Calculations on Sr₂ZnInSn₂ [No. 194] with DFT-r2SCAN yield a volume per atom of 31 Å³ per atom.
Calculations on a KClO₂(112) slab [No. 63] with DFT-r2SCAN yield a specific surface energy of 0.0 J/m^2.
With DFT-r2SCAN, we obtain for a Fe₃Ni₈(113) slab [No. 12] a specific surface energy of 2.2 J/m^2.
Calculations on As₂Se₃ [No. 12] with DFT-HSE06 yield a calculated direct band gap of 1.14 eV. Measurements on As2Se3 (phase not stated) find a smallest direct gap of 2.2 eV (single crystal, optical absorption and photoconduction).
With r2SCAN+U, we obtain for Cr₅O₁₂ [No. 60] a shear modulus of elasticity of 51 GPa and a modulus of elasticity in tension of 122 GPa.
With DFT-r2SCAN, we obtain for a MgTi₃N₄(010) slab [No. 65] a specific surface energy of 1.4 J/m^2.
Calculations on Ti₂Si₂O₇ [No. 12] with DFT-r2SCAN yield a shear modulus of elasticity of 75 GPa and a modulus of elasticity in tension of 197 GPa.
With learned potential, on a structure that it relaxed and DFT didn't, we obtain for the (310) surface of FeCo4 [I4/m] a S adsorption energy from a machine-learned potential (geometry optimized with that potential, not DFT) of -2.30 eV.